DFT results

- stannite HgCu2GeTe4 (I-42m): r2SCAN+rVV10 E_form -0.12 eV/atom
- Ni3Tl2F8 (C2/m): r2SCAN+U calculated density 5.89 g cm⁻³, formation energy ΔEcp relative to the most competing phases 33 meV/atom
- ZrNiSi2 (Cmcm): GGA-PBEsol cell volume per atom 14.3 Å3/atom
- FeMn5 (Cmmm): r²SCAN shear modulus 52 GPa, Young's modulus E 132 GPa
- Ti4CN2 (Cmcm), (0 2 3) surface plane: r2SCAN+rVV10 WF 3.67 eV
- UNa4Se5 (I4/m): r²SCAN net magnetic moment μ 0.00 μB per atom
- half-Heusler SnPdTi: r²SCAN bulk modulus B0 132 GPa
- InOs35Tb18Si36 (C2): r²SCAN (remark: 4f moments left out) net magnetic moment μ 0.00 μB per atom
- ZrTa2C (Cmmm): r2SCAN+rVV10 bulk modulus B0 192 GPa
- PtLa4Se3 (R-3m): r2SCAN+rVV10 calculated density 7.25 g cm⁻³, formation energy ΔEcp relative to the most competing phases 30 meV/atom, E_coh per atom 5.88 eV/atom, electronic density of states at the Fermi level N(EF) 0.67 per eV per atom
- Ga3Nb2Zr3 (P6_3/mcm), (10-11) surface plane: r²SCAN surface energy γ 2.18 J/m2
- VTi4LiO8 (C2/m): r2SCAN+U bulk modulus B0 106 GPa
- Mo3Se4 (P6_3/m): r2SCAN+rVV10 (remark: the magnetic order is undecided) maximum local moment m_max 0.32 μB, saturation magnetisation μ_0M_s 0.04 T, absolute spin polarisation at the Fermi level 26 %, magnetic energy difference ΔE = E_other − EFM (lowest-energy other order) -1 meV per magnetic atom
- MnWB2 (Amm2): r²SCAN calculated density 11.30 g cm⁻³, formation energy ΔEcp relative to the most competing phases -11 meV/atom, E_coh per atom 6.33 eV/atom, electronic density of states at the Fermi level N(EF) 0.20 per eV per atom
- La2MgIrO6 (P21/c): r²SCAN cell volume per atom 12.4 Å3/atom
- Ti4K2O9 (C2/m), (0 0 1) surface plane: the study of adsorption in HSE06+D4 (starting from r2SCAN's structures) OH adsorption energy (HSE06+D4) 1.91 eV